Q: What does PET-OMat-S (machine-learned potential) give for trigonal Sc4TiMnCo6 [P-3m1]?
A: The isotropic shear modulus μ (Hill approximation) is 45.89 GPa, the Hill Young's modulus EH is 122.8 GPa, the single-crystal elastic constant C11 is 204.8 GPa, the single-crystal elastic constant C12 is 76.20 GPa, the single-crystal elastic constant C13 is 90.16 GPa and the single-crystal elastic constant C33 is 216.2 GPa.

Task: estimate the r2SCAN+SOC result for Zr3Ti3Sn2Ge [P-62m].
Answer: computed Eg 0.00 eV

Q: What does r2SCAN give for triclinic Na3Cu3P2S8 [P1]?
A: The cell volume per atom is 20.2 Å^3/atom.

Q: What does AM05 give for PbHg2S3 [P3m1]?
A: The computed Eg is 0.70 eV.

Q: What does PBEsol give for tetragonal CaYFe2O5 [P4/mmm]?
A: The net spin moment is 0.71 μ_B/atom.

Q: What does r2SCAN give for thiourea (CH4N2S) [Pnma]?
A: The CBM effective mass is 1.41 m_e.

Q: What does HSE06+D3(BJ) give for C2H12B2N2 [P21/c]?
A: The computed Eg is 7.62 eV.

Task: estimate the MACE-MPA-0 (machine-learned potential) result for orthorhombic CaPbCu4O6 [Pmm2] (remark: without LO-TO splitting).
Answer: highest phonon wavenumber at q = 0 (without LO–TO splitting) 554 cm^-1

Task: estimate the r2SCAN+D3(BJ) result for orthorhombic SeO2 [P2_12_12_1] (strained +1.2% in shear between [100] and [001]).
Answer: computed Eg 3.77 eV

Task: estimate the MACE-MPA-0 (machine-learned potential) result for rhombohedral KSmTe2 [R-3m].
Answer: cell volume per atom 37.6 Å^3/atom

Q: What does r2SCAN give for Zr2CoGe2 [C2/m] (at 15 GPa)?
A: The lattice constant a is 9.642 angstrom, the b lattice parameter is 3.858 angstrom, the c-axis lattice parameter is 9.353 angstrom, the calculated density is 8.314 g/cm³, the average distance from each atom to its closest neighbor is 2.443 angstrom and the shortest Co nearest-neighbour distance is 2.250 angstrom.

Task: estimate the HSEsol result for a sheet of SnInBiTe4 (uniaxial Δa/a0 = +3%, with a the shortest lattice vector).
Answer: computed minimum direct energy gap 1.327 eV, strain energy -2.197 meV/atom and in-plane uniaxial stress (+ tensile, − compressive) 0.909 N/m

Task: estimate the v2-sregTM result for cubic Ta6InBi [Pm-3].
Answer: electronic density of states near the Fermi level (within about 0.2 eV) 1.180 states/eV per atom

Q: What does HSE06 give for rhombohedral Tl3TeO3F3 [R3]?
A: The computed minimum direct energy gap is 4.302 eV and the median optical transition energy is 8.035 eV.

Q: What does HSE06 give for Ti2Cu3 [I4/mmm] (+1% biaxial strain in the (001) plane, other dimensions held)?
A: The electronic density of states near the Fermi level (within about 0.2 eV) is 0.414 states/eV per atom and the spin polarisation in the vicinity of the Fermi level is -8.79 %.

Task: estimate the r2SCAN result for Cs3Na6SbAs2O12 [I222] (+4.5% shear strain between [010] and [001]).
Answer: average distance from each atom to its closest neighbor 2.056 angstrom, shortest As nearest-neighbour distance 1.709 angstrom and distance from arsenic to the furthest atom in its first coordination sphere 1.714 angstrom